Computed values

reaction Sn(SiH<sub>3</sub>)<sub>4</sub>(g) + e⁻ → Sn(SiH<sub>3</sub>)<sub>3</sub>⁺(g) + SiH<sub>3</sub>(g) + 2e⁻ / r2SCAN-D4//ωB97X-D3(BJ) (remark: not checked against measurements) / 0 K thermochemical threshold energy 9.43 eV
gas-phase dissociative ionization e⁻ + Te(iPr)F → TeF⁺ + iPr + 2 e⁻ / PBE0-D3(BJ)//ωB97X-D3(BJ) (remark: not checked against measurements) / 0 K thermochemical threshold energy 11.26 eV
gas-phase dissociative electron attachment e⁻ + StBu → tBu + S⁻, parent molecule: tert-butanethiyl radical / r2SCAN-D4//ωB97X-D3(BJ) (remark: not checked against measurements) / 0 K thermochemical threshold energy 0.68 eV
gas-phase dissociative ionization e⁻ + InH3(PMe3) → InH2(PMe3)⁺ + H + 2 e⁻ / PBE0-D3(BJ)//ωB97X-D3(BJ) (remark: not checked against measurements) / 0 K thermochemical threshold energy 8.22 eV
SiH<sub>3</sub>SiHCl⁺ + H + 2e⁻ channel in electron ionization of gaseous Si<sub>2</sub>H<sub>5</sub>Cl, parent molecule: chlorodisilane / CCSD(T)//ωB97X-D3(BJ) (remark: not checked against measurements) / 0 K thermochemical threshold energy 11.15 eV
gas-phase dissociative ionization e⁻ + SnMe3(CF3) → SnMe2(CF3)⁺ + CH3 + 2 e⁻ / ωB97M-V//ωB97X-D3(BJ) (remark: not checked against measurements) / 0 K thermochemical threshold energy 10.16 eV
the gas-phase dissociative electron attachment e⁻ + MoO2H2 → Mo(O)H2⁻ + O / ωB97M-V//ωB97X-D3(BJ) (remark: not checked against measurements; unsure, as CCSD(T) disagrees; a ground state's spin is unsure) / 0 K thermochemical threshold energy 4.87 eV
electron-attachment-induced fragmentation of vapor-phase RuO<sub>2</sub>F<sub>2</sub> into RuO<sub>2</sub>F⁻ and neutral F / r2SCAN-D4//ωB97X-D3(BJ) (remark: not checked against measurements) / 0 K thermochemical threshold energy 0.61 eV
the gas-phase dissociative ionization e⁻ + Rh(CO)(CNMe) → Rh(CNMe) + CO⁺ + 2 e⁻, CNMe: methyl isocyanide / ωB97M-V//ωB97X-D3(BJ) (remark: not checked against measurements) / 0 K thermochemical threshold energy 15.91 eV
the gas-phase dissociative ionization e⁻ + n-C4F9 → C2F5⁺ + C2F4 + 2 e⁻, parent molecule: nonafluorobutyl radical / r2SCAN-D4//ωB97X-D3(BJ) (remark: not checked against measurements) / 0 K thermochemical threshold energy 10.89 eV
gas-phase dissociative ionization e⁻ + SiCpCl → SiCl + Cp⁺ + 2 e⁻ / ωB97M-V//ωB97X-D3(BJ) (remark: not checked against measurements) / 0 K thermochemical threshold energy 11.55 eV
the gas-phase dissociative electron attachment e⁻ + TiBr4 → TiBr3⁻ + Br / r2SCAN-D4//ωB97X-D3(BJ) (remark: not checked against measurements) / 0 K thermochemical threshold energy 1.49 eV
process SbBr(g) + e⁻ → Sb(g) + Br⁺(g) + 2e⁻ / PBE0-D3(BJ)//ωB97X-D3(BJ) (remark: not checked against measurements) / 0 K thermochemical threshold energy 14.46 eV
gas-phase dissociative ionization e⁻ + GeCl4(NMe3) → GeCl4 + NMe3⁺ + 2 e⁻ / PBE0-D3(BJ)//ωB97X-D3(BJ) (remark: not checked against measurements) / 0 K thermochemical threshold energy 7.80 eV
gas-phase dissociative electron attachment e⁻ + Mo(MeCp)(CO)2 → Mo(CO)2⁻ + MeCp / B2GP-PLYP-D3(BJ)//ωB97X-D3(BJ) (remark: not checked against measurements) / 0 K thermochemical threshold energy 3.26 eV
OAc⁻ formation via the gas-phase ion-pair process Pt(OAc) + e → OAc⁻ + Pt⁺ + e / r2SCAN-D4//ωB97X-D3(BJ) (remark: not checked against measurements; includes a large, rough spin-orbit shift) / 0 K thermochemical threshold energy 9.23 eV